Relaxed structures from a DFT study of interstitial C at the threading edge (a-type) dislocation in AlN (P63mc)

They can include metastable forms and reference structures, such as a clean host or a free molecule. Learned potentials proposed many of the starting structures, and made any amorphous part.

The defect in the dipole's cell (Al340CN340, charge -2), relaxed in r2SCAN:
681
Lattice="26.4386 0 -0.0002 1.6211 26.9622 -0.0001 0 0 9.9566" pbc="T T T"
Al 16.27 11.13 0
Al 17.803 13.809 0.001
Al 14.891 14.027 0.002
Al 16.428 16.704 0.01
Al 13.481 16.882 0.005
Al 18.071 19.366 0.018
Al 15.084 19.536 0.013
Al 12.044 19.644 0.002
Al 16.925 22.126 0.013
Al 13.727 22.273 0.003
Al 18.786 24.633 0.002
Al 15.467 24.84 0.002
Al 20.914 19.034 0.153
N 21.654 20.767 0.184
Al 20.165 21.894 0.174
N 8.986 9.063 1.828
N 22.2 16.181 1.821
N 25.079 16.405 1.822
N 1.534 16.682 1.845
N 23.509 18.999 1.75
N 26.351 19.331 1.805
N 18.905 0.2 1.907
N 22.18 0.157 1.894
N 25.492 0.27 1.891
N 2.376 0.435 1.891
N 15.575 0.386 1.909
N 5.692 0.603 1.897
N 12.264 0.572 1.908
N 8.978 0.671 1.905
N 20.563 2.824 1.898
N 23.8 2.834 1.894
N 0.639 2.943 1.894
N 17.315 2.907 1.905
N 3.954 3.111 1.897
N 14.01 3.086 1.908
N 7.312 3.313 1.904
N 10.66 3.303 1.909
N 19.004 5.52 1.9
N 22.183 5.481 1.894
N 25.372 5.523 1.893
N 15.797 5.641 1.908
N 2.162 5.651 1.898
N 5.457 5.868 1.907
N 12.514 5.861 1.916
N 8.979 6.253 1.938
N 20.658 8.186 1.889
N 23.723 8.181 1.884
N 17.615 8.285 1.894
N 26.778 8.274 1.881
N 3.339 8.465 1.879
N 14.628 8.47 1.892
N 6.214 8.753 1.859
N 11.757 8.75 1.867
N 22.194 10.876 1.875
N 25.182 10.931 1.868
N 19.212 10.952 1.885
N 1.689 11.12 1.871
N 16.274 11.143 1.892
N 4.593 11.372 1.87
N 13.374 11.379 1.885
N 7.489 11.62 1.862
N 10.481 11.621 1.867
N 20.717 13.599 1.872
N 23.677 13.575 1.851
N 17.807 13.816 1.892
N 26.595 13.775 1.855
N 3.063 14.023 1.864
N 14.899 14.043 1.892
N 5.99 14.235 1.869
N 11.975 14.242 1.883
N 8.983 14.309 1.875
N 19.32 16.466 1.888
N 16.422 16.715 1.901
N 4.477 16.878 1.863
N 13.481 16.894 1.893
N 7.472 16.981 1.875
N 10.488 16.986 1.885
N 18.029 19.366 1.904
N 2.877 19.513 1.85
N 15.061 19.543 1.902
N 5.91 19.631 1.871
N 12.035 19.648 1.894
N 8.975 19.678 1.884
N 24.135 21.836 1.856
N 16.863 22.125 1.914
N 27.42 22.059 1.856
N 4.197 22.219 1.872
N 7.382 22.315 1.885
N 10.547 22.333 1.895
N 13.705 22.269 1.904
N 22.141 24.419 1.9
N 25.541 24.555 1.882
N 2.432 24.734 1.878
N 18.742 24.668 1.91
N 15.45 24.831 1.912
N 5.717 24.89 1.887
N 8.965 24.975 1.896
N 12.197 24.955 1.904
N 20.894 19.035 2.011
N 19.975 21.982 2.017
Al 22.361 20.532 2.128
Al 23.688 15.345 2.448
Al 26.593 15.574 2.444
Al 25 18.207 2.381
Al 1.434 18.485 2.433
Al 25.829 21.077 2.397
Al 2.626 21.288 2.44
Al 23.874 23.599 2.427
Al 27.242 23.831 2.442
Al 18.929 2 2.48
Al 22.178 1.958 2.473
Al 25.456 2.058 2.473
Al 2.325 2.221 2.474
Al 15.63 2.173 2.485
Al 5.66 2.402 2.477
Al 12.307 2.372 2.485
Al 8.984 2.482 2.481
Al 20.585 4.618 2.481
Al 23.784 4.628 2.478
Al 0.572 4.73 2.478
Al 17.378 4.701 2.486
Al 3.846 4.894 2.482
Al 14.119 4.873 2.49
Al 7.209 5.102 2.503
Al 10.771 5.09 2.51
Al 19.106 7.315 2.488
Al 22.189 7.275 2.482
Al 25.279 7.317 2.48
Al 1.909 7.439 2.482
Al 16.053 7.434 2.493
Al 4.906 7.631 2.486
Al 13.064 7.626 2.496
Al 7.73 7.934 2.496
Al 10.24 7.932 2.5
Al 20.684 9.979 2.484
Al 23.703 9.974 2.477
Al 17.69 10.082 2.491
Al 26.707 10.07 2.475
Al 3.222 10.263 2.476
Al 14.746 10.272 2.491
Al 6.122 10.528 2.477
Al 11.848 10.528 2.485
Al 8.985 10.761 2.48
Al 19.213 12.741 2.488
Al 22.194 12.66 2.473
Al 25.183 12.718 2.464
Al 1.676 12.92 2.465
Al 16.291 12.946 2.492
Al 4.585 13.162 2.471
Al 13.381 13.171 2.489
Al 7.502 13.372 2.481
Al 10.465 13.373 2.487
Al 20.703 15.374 2.478
Al 17.813 15.617 2.497
Al 3.054 15.822 2.458
Al 14.906 15.842 2.495
Al 5.995 16.012 2.473
Al 11.965 16.019 2.49
Al 8.981 16.081 2.483
Al 22.211 17.904 2.458
Al 19.387 18.26 2.535
Al 16.506 18.519 2.5
Al 4.416 18.666 2.459
Al 13.527 18.682 2.494
Al 7.451 18.764 2.474
Al 10.499 18.769 2.485
Al 18.422 21.142 2.491
Al 15.257 21.328 2.488
Al 5.809 21.414 2.462
Al 12.113 21.434 2.484
Al 8.968 21.463 2.475
Al 20.362 23.682 2.487
Al 17.068 23.903 2.482
Al 4.104 24 2.457
Al 7.356 24.102 2.469
Al 10.577 24.122 2.479
Al 13.8 24.056 2.484
Al 22.156 26.241 2.467
Al 25.476 26.338 2.465
Al 18.823 26.436 2.48
Al 2.365 26.515 2.464
Al 15.511 26.621 2.484
Al 5.682 26.679 2.469
Al 8.966 26.771 2.475
Al 12.225 26.752 2.481
N 7.699 7.845 4.348
N 8.986 10.73 4.337
N 25.198 12.691 4.348
N 23.702 15.305 4.325
N 26.617 15.539 4.329
N 3.076 15.795 4.348
N 22.215 17.841 4.301
N 25.046 18.152 4.256
N 1.457 18.457 4.325
N 22.553 20.594 4.28
N 25.851 21.067 4.318
N 18.924 2.031 4.393
N 22.181 1.988 4.385
N 25.459 2.087 4.382
N 15.625 2.205 4.397
N 2.329 2.252 4.383
N 5.666 2.431 4.392
N 12.298 2.402 4.4
N 8.983 2.507 4.397
N 20.586 4.634 4.386
N 23.785 4.645 4.382
N 0.57 4.749 4.382
N 17.379 4.719 4.392
N 3.843 4.917 4.387
N 14.12 4.894 4.397
N 7.225 5.135 4.398
N 10.75 5.125 4.403
N 19.109 7.312 4.38
N 22.189 7.275 4.376
N 25.276 7.316 4.372
N 1.897 7.431 4.369
N 16.066 7.424 4.382
N 4.876 7.606 4.365
N 13.095 7.601 4.375
N 10.271 7.841 4.352
N 20.68 9.965 4.372
N 23.705 9.96 4.365
N 17.682 10.064 4.379
N 26.715 10.052 4.362
N 3.231 10.24 4.363
N 14.741 10.25 4.38
N 6.128 10.498 4.357
N 11.844 10.497 4.367
N 22.192 12.636 4.358
N 19.197 12.715 4.373
N 1.697 12.892 4.353
N 16.277 12.923 4.383
N 4.604 13.137 4.358
N 13.367 13.146 4.378
N 7.512 13.35 4.356
N 10.458 13.352 4.362
N 20.688 15.337 4.359
N 17.807 15.6 4.387
N 14.895 15.819 4.386
N 6.009 15.994 4.358
N 11.957 16.002 4.376
N 8.983 16.067 4.367
N 19.405 18.256 4.408
N 16.508 18.498 4.397
N 4.428 18.654 4.353
N 13.525 18.67 4.388
N 7.455 18.758 4.368
N 10.499 18.762 4.378
N 18.403 21.128 4.409
N 2.631 21.294 4.352
N 15.256 21.329 4.402
N 5.812 21.422 4.368
N 12.113 21.438 4.39
N 8.969 21.47 4.38
N 23.86 23.655 4.351
N 20.386 23.764 4.405
N 17.058 23.932 4.408
N 27.245 23.862 4.357
N 4.109 24.025 4.369
N 7.359 24.122 4.379
N 10.576 24.139 4.388
N 13.795 24.075 4.397
N 22.154 26.287 4.392
N 25.476 26.371 4.38
N 2.371 26.549 4.376
N 18.818 26.477 4.399
N 5.688 26.709 4.382
N 15.502 26.653 4.4
N 8.968 26.796 4.388
N 12.221 26.776 4.395
Al 23.513 18.985 4.843
Al 24.03 21.795 4.827
Al 5.442 5.875 4.942
Al 8.982 6.307 4.867
Al 8.986 9.004 4.95
Al 26.604 13.765 4.946
Al 25.079 16.402 4.915
Al 1.534 16.668 4.935
Al 21.014 19.076 4.93
Al 26.318 19.306 4.907
Al 2.857 19.504 4.941
Al 27.38 22.06 4.917
Al 4.18 22.228 4.947
Al 25.506 24.545 4.94
Al 2.414 24.748 4.947
Al 18.905 0.215 4.967
Al 22.178 0.171 4.958
Al 25.482 0.282 4.954
Al 15.582 0.402 4.976
Al 2.37 0.457 4.957
Al 5.691 0.623 4.961
Al 12.268 0.589 4.971
Al 8.98 0.686 4.966
Al 20.564 2.835 4.966
Al 23.798 2.848 4.961
Al 17.317 2.922 4.97
Al 0.633 2.961 4.96
Al 3.95 3.133 4.96
Al 14.015 3.104 4.97
Al 7.312 3.336 4.957
Al 10.662 3.324 4.961
Al 19.01 5.526 4.969
Al 22.184 5.488 4.966
Al 25.367 5.533 4.962
Al 15.81 5.648 4.967
Al 2.149 5.66 4.957
Al 12.531 5.866 4.95
Al 20.66 8.185 4.971
Al 23.722 8.182 4.966
Al 17.62 8.279 4.976
Al 26.774 8.271 4.964
Al 3.331 8.452 4.965
Al 14.638 8.455 4.977
Al 6.216 8.719 4.959
Al 11.755 8.715 4.967
Al 19.208 10.945 4.977
Al 22.194 10.872 4.968
Al 25.187 10.925 4.961
Al 1.696 11.107 4.959
Al 16.27 11.131 4.979
Al 4.603 11.352 4.962
Al 13.365 11.359 4.976
Al 7.499 11.593 4.966
Al 10.471 11.594 4.971
Al 20.714 13.593 4.973
Al 23.684 13.57 4.956
Al 17.805 13.812 4.981
Al 3.074 14.007 4.953
Al 14.892 14.027 4.981
Al 6.001 14.218 4.963
Al 11.966 14.224 4.977
Al 8.984 14.296 4.97
Al 22.208 16.18 4.969
Al 19.346 16.476 4.996
Al 16.43 16.704 4.989
Al 4.479 16.866 4.954
Al 13.482 16.881 4.984
Al 7.473 16.973 4.966
Al 10.488 16.978 4.976
Al 18.075 19.355 5.024
Al 15.085 19.534 4.993
Al 5.902 19.629 4.959
Al 12.045 19.644 4.981
Al 8.975 19.677 4.971
Al 19.956 22.042 5.018
Al 16.893 22.131 5.004
Al 7.377 22.324 4.962
Al 10.552 22.339 4.972
Al 13.721 22.273 4.983
Al 22.147 24.441 4.963
Al 18.757 24.68 5
Al 15.462 24.844 4.979
Al 5.711 24.907 4.957
Al 8.966 24.989 4.965
Al 12.203 24.967 4.973
N 23.589 18.975 6.697
N 24.169 21.82 6.728
N 6.214 8.753 6.837
N 11.758 8.751 6.846
N 8.987 9.063 6.806
N 25.182 10.934 6.847
N 1.69 11.118 6.849
N 4.594 11.371 6.848
N 7.489 11.62 6.84
N 10.482 11.621 6.845
N 23.677 13.585 6.832
N 26.599 13.771 6.832
N 3.065 14.022 6.842
N 5.992 14.234 6.847
N 22.208 16.221 6.824
N 25.094 16.397 6.793
N 1.54 16.68 6.825
N 4.48 16.878 6.841
N 20.968 19.175 6.78
N 26.376 19.325 6.79
N 2.888 19.514 6.827
N 5.915 19.631 6.849
N 20.001 21.983 6.812
N 27.432 22.062 6.818
N 4.201 22.22 6.847
N 18.907 0.196 6.884
N 22.179 0.154 6.874
N 25.491 0.266 6.866
N 2.376 0.435 6.868
N 15.578 0.383 6.889
N 5.692 0.603 6.875
N 12.264 0.572 6.887
N 8.978 0.671 6.883
N 20.563 2.823 6.877
N 23.799 2.833 6.873
N 0.638 2.941 6.872
N 17.315 2.906 6.884
N 3.954 3.11 6.875
N 14.011 3.086 6.887
N 7.312 3.313 6.882
N 10.66 3.303 6.887
N 19.004 5.52 6.878
N 22.183 5.481 6.873
N 25.372 5.522 6.871
N 15.798 5.641 6.886
N 2.162 5.65 6.876
N 5.457 5.868 6.886
N 12.515 5.861 6.894
N 8.979 6.253 6.917
N 20.659 8.188 6.867
N 23.723 8.182 6.862
N 17.616 8.287 6.872
N 26.778 8.274 6.86
N 3.339 8.464 6.857
N 14.63 8.471 6.871
N 22.194 10.88 6.854
N 19.214 10.958 6.864
N 16.277 11.148 6.87
N 13.375 11.38 6.863
N 20.723 13.612 6.851
N 17.815 13.831 6.87
N 14.902 14.046 6.87
N 11.977 14.242 6.861
N 8.985 14.309 6.853
N 19.346 16.506 6.877
N 16.43 16.721 6.877
N 13.486 16.894 6.871
N 7.475 16.981 6.853
N 10.491 16.986 6.863
N 18.05 19.386 6.897
N 15.074 19.543 6.881
N 12.041 19.647 6.872
N 8.978 19.678 6.862
N 16.878 22.126 6.899
N 7.384 22.315 6.862
N 10.55 22.332 6.873
N 13.711 22.267 6.884
N 22.154 24.406 6.886
N 25.535 24.539 6.853
N 2.433 24.733 6.854
N 18.748 24.659 6.905
N 15.451 24.831 6.888
N 5.718 24.89 6.864
N 8.966 24.975 6.874
N 12.198 24.954 6.882
Al 22.753 20.566 7.282
Al 25.455 2.055 7.45
Al 25.182 12.722 7.442
Al 1.678 12.917 7.443
Al 4.587 13.161 7.449
Al 23.692 15.36 7.43
Al 26.601 15.565 7.423
Al 3.06 15.82 7.437
Al 22.205 17.986 7.409
Al 25.046 18.18 7.381
Al 1.456 18.481 7.417
Al 4.424 18.666 7.438
Al 25.875 21.079 7.363
Al 2.636 21.29 7.415
Al 5.813 21.415 7.439
Al 23.886 23.572 7.424
Al 27.247 23.831 7.418
Al 4.105 24.001 7.434
Al 7.357 24.102 7.447
Al 25.475 26.33 7.438
Al 2.366 26.514 7.441
Al 5.683 26.679 7.446
Al 18.93 1.997 7.459
Al 22.178 1.956 7.453
Al 2.325 2.221 7.452
Al 15.632 2.171 7.465
Al 5.66 2.402 7.455
Al 12.307 2.372 7.464
Al 8.984 2.482 7.46
Al 20.585 4.617 7.46
Al 23.783 4.627 7.456
Al 0.572 4.729 7.456
Al 17.379 4.7 7.464
Al 3.846 4.894 7.46
Al 14.12 4.872 7.469
Al 7.21 5.102 7.481
Al 10.772 5.09 7.488
Al 19.106 7.316 7.466
Al 22.189 7.275 7.461
Al 25.279 7.317 7.458
Al 1.909 7.439 7.461
Al 16.054 7.435 7.471
Al 4.907 7.631 7.465
Al 13.065 7.627 7.474
Al 7.73 7.934 7.474
Al 10.24 7.932 7.478
Al 20.684 9.981 7.463
Al 23.703 9.975 7.455
Al 17.692 10.086 7.469
Al 26.707 10.07 7.453
Al 3.223 10.262 7.454
Al 14.749 10.274 7.469
Al 6.122 10.527 7.455
Al 11.849 10.528 7.463
Al 8.986 10.761 7.458
Al 19.218 12.75 7.466
Al 22.195 12.666 7.452
Al 16.298 12.954 7.469
Al 13.384 13.172 7.468
Al 7.503 13.372 7.459
Al 10.467 13.374 7.465
Al 20.713 15.392 7.463
Al 17.831 15.64 7.473
Al 14.914 15.845 7.473
Al 5.998 16.011 7.451
Al 11.969 16.019 7.469
Al 8.983 16.081 7.461
Al 19.479 18.344 7.463
Al 16.527 18.521 7.484
Al 13.536 18.683 7.472
Al 7.454 18.764 7.452
Al 10.503 18.769 7.463
Al 18.471 21.157 7.478
Al 15.268 21.327 7.473
Al 12.117 21.434 7.463
Al 8.97 21.463 7.453
Al 20.394 23.636 7.476
Al 17.065 23.906 7.469
Al 10.578 24.122 7.457
Al 13.801 24.055 7.463
Al 22.159 26.234 7.451
Al 18.829 26.43 7.47
Al 15.512 26.62 7.464
Al 8.967 26.771 7.453
Al 12.226 26.752 7.459
C 22.83 20.778 9.179
N 25.276 7.317 9.35
N 1.897 7.433 9.347
N 4.877 7.607 9.343
N 7.699 7.846 9.327
N 10.271 7.841 9.33
N 23.705 9.962 9.343
N 26.714 10.054 9.34
N 3.231 10.241 9.341
N 6.128 10.498 9.335
N 11.844 10.497 9.345
N 8.986 10.73 9.315
N 22.191 12.641 9.336
N 25.194 12.697 9.326
N 1.697 12.891 9.331
N 4.604 13.137 9.336
N 7.512 13.35 9.334
N 10.458 13.351 9.341
N 20.688 15.344 9.336
N 23.696 15.325 9.303
N 26.619 15.535 9.309
N 3.077 15.795 9.326
N 6.01 15.994 9.336
N 8.983 16.067 9.345
N 22.161 17.921 9.279
N 25.058 18.142 9.252
N 1.467 18.459 9.306
N 4.433 18.654 9.332
N 7.457 18.758 9.346
N 25.947 21.103 9.289
N 2.659 21.299 9.329
N 5.82 21.423 9.346
N 23.937 23.724 9.346
N 27.268 23.878 9.337
N 4.116 24.029 9.347
N 18.924 2.027 9.371
N 22.18 1.989 9.364
N 25.464 2.097 9.359
N 15.628 2.198 9.376
N 2.331 2.256 9.361
N 5.667 2.433 9.37
N 12.299 2.401 9.379
N 8.984 2.507 9.375
N 20.586 4.634 9.364
N 23.785 4.646 9.36
N 17.379 4.717 9.37
N 0.572 4.753 9.359
N 3.844 4.918 9.365
N 14.122 4.892 9.376
N 7.226 5.135 9.376
N 10.751 5.125 9.381
N 19.11 7.312 9.358
N 22.189 7.275 9.354
N 16.066 7.423 9.36
N 13.095 7.6 9.353
N 20.68 9.966 9.35
N 17.683 10.064 9.357
N 14.741 10.249 9.358
N 19.199 12.718 9.351
N 16.276 12.921 9.359
N 13.367 13.146 9.356
N 17.797 15.593 9.36
N 14.893 15.819 9.364
N 11.957 16.002 9.354
N 19.397 18.25 9.359
N 16.501 18.497 9.374
N 13.524 18.671 9.366
N 10.5 18.763 9.356
N 18.446 21.147 9.403
N 15.263 21.33 9.381
N 12.115 21.439 9.368
N 8.972 21.47 9.358
N 20.41 23.69 9.399
N 17.058 23.932 9.386
N 7.362 24.123 9.357
N 10.577 24.139 9.366
N 13.796 24.075 9.375
N 22.155 26.284 9.37
N 25.496 26.401 9.352
N 18.827 26.458 9.381
N 2.378 26.558 9.353
N 5.691 26.712 9.36
N 15.503 26.65 9.378
N 8.969 26.796 9.367
N 12.222 26.776 9.373
Al 8.982 6.307 9.846
Al 23.53 19.03 9.824
Al 18.906 0.208 9.946
Al 22.181 0.169 9.933
Al 25.493 0.298 9.933
Al 2.374 0.462 9.936
Al 5.692 0.624 9.94
Al 12.27 0.587 9.949
Al 8.981 0.686 9.944
Al 20.563 2.834 9.944
Al 23.799 2.849 9.939
Al 17.318 2.92 9.948
Al 0.636 2.966 9.938
Al 3.951 3.135 9.938
Al 14.017 3.101 9.948
Al 7.313 3.336 9.936
Al 10.662 3.324 9.94
Al 19.01 5.526 9.947
Al 22.183 5.488 9.944
Al 25.367 5.534 9.939
Al 15.811 5.647 9.945
Al 2.15 5.663 9.936
Al 5.442 5.876 9.921
Al 12.531 5.864 9.928
Al 20.66 8.186 9.949
Al 23.722 8.183 9.944
Al 26.773 8.272 9.942
Al 3.331 8.452 9.943
Al 6.216 8.719 9.938
Al 11.755 8.715 9.945
Al 8.986 9.004 9.928
Al 22.194 10.875 9.946
Al 25.185 10.929 9.939
Al 1.696 11.107 9.938
Al 4.603 11.352 9.94
Al 7.499 11.593 9.944
Al 10.472 11.594 9.949
Al 23.679 13.583 9.932
Al 26.605 13.764 9.926
Al 3.074 14.007 9.931
Al 6.001 14.218 9.941
Al 8.984 14.296 9.948
Al 22.201 16.225 9.919
Al 25.084 16.401 9.902
Al 1.534 16.669 9.913
Al 4.479 16.866 9.933
Al 7.474 16.973 9.945
Al 26.327 19.322 9.88
Al 2.864 19.507 9.921
Al 5.906 19.629 9.938
Al 8.976 19.677 9.949
Al 24.212 21.881 9.902
Al 27.429 22.077 9.907
Al 4.195 22.232 9.927
Al 7.382 22.325 9.94
Al 22.162 24.423 9.931
Al 25.541 24.592 9.923
Al 2.427 24.76 9.926
Al 5.715 24.91 9.935
Al 8.968 24.989 9.944
Al 15.589 0.39 9.953
Al 17.621 8.279 9.954
Al 14.638 8.454 9.955
Al 19.208 10.946 9.954
Al 13.365 11.358 9.954
Al 20.715 13.6 9.952
Al 11.966 14.225 9.955
Al 19.332 16.472 9.955
Al 10.488 16.978 9.954
Al 10.554 22.34 9.95
Al 12.204 24.967 9.951
